First-principles data

We ran HSE06-D3(BJ)//r2SCAN+rVV10 on the reaction C4H12NSi* + H2 → C4H13NSi + H* at a full inhibitor layer of bis(dimethylamino)dimethylsilane (bound by SiMe2(NMe2)2 + H* → SiC4H12N* + C2H7N; 2.0 per nm²) on OH-terminated a-MoO$_3$ (4.1 OH/nm²) as a model for molybdenum native oxide (1.46 nm² cell) (remark: r2SCAN+rVV10 missed its lab check on layers' densities and losses; from a constrained structure, not a true saddle; one patch of a glass that a learned potential made) and found that its ΔE‡ (from the adsorbed state) is 1.82 eV and its transition-state energy referenced to the reactants at infinite separation is 1.67 eV.